DFT results

With GFN1-xTB (tight binding), we obtain for Ga5P4As (space group Imm2, no. 44) a shear modulus (VRH average) of 37.03 GPa, an aggregate Young's modulus Y (VRH) of 93.71 GPa, an isotropic Poisson ratio (VRH) of 0.265, a hardness (Vickers, empirical estimate) of 5.592 GPa, a longitudinal sound velocity v_l (polycrystalline) of 5.387 km s⁻¹ and a polycrystalline transverse sound velocity of 3.045 km s⁻¹. With r2SCAN+D3(BJ)-ATM, we obtain for Nb5Mo3C4 (space group Cm, no. 8) a volume of 13.4 Å³/atom. With DFT-LDA, we obtain for NbN (space group Pm-3m, no. 221) a lowest zone-center optical phonon frequency (negative if imaginary) of 170.6 cm-1. With HSE06 hybrid DFT, we obtain for Nb4SiC2Sb (space group P-6m2, no. 187) a DOS within ~0.2 eV of E_F of 0.407 states/eV per atom.